First-principles data

Calculations on cubic BaBiN$_3$ (space group Pm-3m, no. 221) with HISS yield a density of states within about 0.4 eV of the Fermi level of 0.772 states/eV per atom.
With AM05, we obtain for V3Mo3RhGa (space group R3) (1 + 1 superlattice) a density of states within about 0.4 eV of the Fermi level of 1.108 states/eV per atom.
Calculations on tetragonal SrPtSn$_2$Ge (space group I4mm, no. 107) with revTPSS yield a density of states within about 0.4 eV of the Fermi level of 0.295 states/eV per atom.
Calculations on tetragonal Fe$_2$InS$_2$ (space group I4/mmm, no. 139) with DFT-r2SCAN yield a density of states within about 0.4 eV of the Fermi level of 0.391 states/eV per atom.
With DFT-r2SCAN, we obtain for hexagonal MnCrB$_4$ (space group P6/mmm, no. 191) (superlattice period 2 + 2) a density of states within about 0.4 eV of the Fermi level of 0.324 states/eV per atom, a spin polarisation near the Fermi level of 36.44 % and a largest spin moment on one atom of 2.837 μB.
With TM, we obtain for tetragonal Pt$_4$CuAuIn$_2$ (space group P4/nmm, no. 129) (superlattice period 2 + 2) a density of states within about 0.4 eV of the Fermi level of 0.311 states/eV per atom.
With DFT (LDA), we obtain for Cr3Si-type trimolybdenum silicide (remark: doubtful: the k-mesh, or the interpolation on it, may be too coarse) a density of states within about 0.4 eV of the Fermi level of 0.493 states/eV per atom.
Calculations on tetragonal Co$_2$PtPdCu$_2$ (space group P-4m2, no. 115) with DFT-PBEsol yield a density of states within about 0.4 eV of the Fermi level of 1.339 states/eV per atom, a spin polarisation near the Fermi level of -79.09 % and a largest spin moment on one atom of 1.926 μB.